Task: estimate the r²SCAN result for La3MgAlS7 in P63.
Answer: frequency of the highest phonon mode 492 1/cm, highest Γ-point LO phonon wavenumber 492 1/cm, phonon band center 208 1/cm, Debye temperature from the first moment of the phonon density of states 399 K, width of the widest forbidden frequency range between phonon bands 66 1/cm and vibrational zero-point energy 38.7 meV per atom